First-principles data

r²SCAN+rVV10 run on Ba₃NTe (Pm3̄m) finished: B_0 = 41 GPa
r²SCAN+rVV10 run on stannite Cu₂HgSiTe₄ finished: B_0 = 57 GPa
r2SCAN run on Zn₂SnSiAs₄ (I4̄) finished: B_0 = 69 GPa
r²SCAN+rVV10 run on YPdGeSi (Cmcm) finished: B_0 = 118 GPa
r2SCAN run on AgSe (Pbca) finished: B_0 = 53 GPa
r2SCAN run on WTe₃O₁₂ (R3̄) finished: B_0 = 99 GPa
r2SCAN run on Cu2SCl (R3m) finished: B_0 = 62 GPa
r2SCAN run on ScWN₃ (R3̄) finished: B_0 = 217 GPa
r²SCAN+rVV10 run on CsKIn₂Sb₈ (C2) finished: B_0 = 17 GPa
r²SCAN+rVV10 run on HgZnGeS₄ (I4̄) finished: B_0 = 43 GPa
r2SCAN run on V5Si3B (P63/mcm) finished: B_0 = 218 GPa
r²SCAN+U run on Cr₁₂O₁₇S (P2/c) finished: B_0 = 213 GPa
r²SCAN+U run on Mg₁₆Ni₂₁O₄₀ (C2/m) finished: B_0 = 180 GPa
r²SCAN+U run on FeAlBP₃O₁₂ (P3̄) finished: B_0 = 80 GPa
r2SCAN run on MnCoP₈ (P1̄) finished: B_0 = 113 GPa
PBEsol run on Y₂ScRu₂ (C2/c) finished: B_0 = 96 GPa